[optB88-vdW//rev-vdW-DF2] *Al(CH₃)Cl₂ → *Al(CH₃)Cl + *Cl over Mo(111) (remark: this method puts whole depositions too far uphill): reaction energy for separately adsorbed reactants and products = -0.12 eV
[optB88-vdW//r²SCAN+rVV10] a-SiO₂ slab with 4.1 surface OH per nm², reaction O-H* + RuCp2 → O-Ru(C5H5)* + CpH (RuCp2 = bis(cyclopentadienyl)ruthenium) at a full inhibitor layer of bis(dimethylamino)dimethylsilane (bound by SiMe2(NMe2)2 + H* → SiC4H12N* + C2H7N; 2.1 per nm²), 1.45 nm² supercell (remark: not checked against measurements; one patch of a glass that a learned potential made; the separated products may be too high; the slab has a lower form): ΔE_rxn (separated reactants → separated products) = 1.99 eV
[optB88-vdW//rev-vdW-DF2] *SiCl₃CH₃ → *SiCl₂CH₃ + *Cl over Cu(111) (remark: not checked against measurements): reaction energy for separately adsorbed reactants and products = -0.41 eV
[optB88-vdW//rev-vdW-DF2] CH₃N(C)CH* → CH₃NC* + CH* on Ni(111) (remark: not checked against measurements): reaction energy for separately adsorbed reactants and products = -0.86 eV